Computed values

Compound  Space group  System  Theory  Result
Ir4RuSc6  Immm, #71  -  MACE-MPA-0 (machine-learned potential)  volume per atom 18.1 Å3/atom
Hg2MgSeTe2  Cm, #8  -  r²SCAN  E_form -0.52 eV per atom
InIrY2  P4/mmm, #123  -  HISS  average DOS within approximately ±0.4 eV of the Fermi level 0.430 states/eV per atom
Y2SiS(100) slab  I4_1/amd, #141  11.2 Å slab  r²SCAN+SOC  average DOS within approximately ±0.2 eV of the Fermi level 0.179 states/eV per atom